Calculated properties

With r²SCAN, we obtain for the (11-20) surface of Fe3CoNi (R3m) (3.7 Å film) (remark: not the ground state) a magnetic moment of 2.32 μB/atom.
With r2SCAN+SOC, we obtain for Nb2C (Pnma) a mean density of states in a window of roughly ±0.4 eV centred on E_F of 0.372 states/eV per atom.
Calculations on Al at the Sn position in Mg₃CdSn₂O₈ (C2/m) (1 in 4) with PET-OMat-S (machine-learned potential) yield a substitutional energy of -1.72 eV.
Calculations on Sc3InN4 (Pmmn) with HSE12 yield a calculated E_g (direct) of 2.047 eV.
With HSEsol, we obtain for the (100) surface plane of Zr₃SiN (Cmcm) (3.4 Å film) a calculated band gap E_g of 0.00 eV.
With PET-MAD-S 1.6 (machine-learned potential), we obtain for a neutral vacancy on the Rh sublattice (8-fold site) in RuRh₂NiAl₄ (P4mm) (32-atom cell, from the pure elements) a formation energy E_f of 2.32 eV.
Calculations on neutral antisite Se on the Bi sublattice in NiBiSe (P2₁3) (24-atom cell, from the pure elements) with OFR2 (remark: doubtful: it includes the strain energy of another functional's geometry) yield a formation energy E_f of 0.31 eV.
Calculations on neutral antisite As on the In sublattice (site 2 of 4) in In₄Al₃P₃As₄ (P1) (42-atom cell, from the pure elements) with GGA-PBEsol yield a formation energy E_f of 1.49 eV.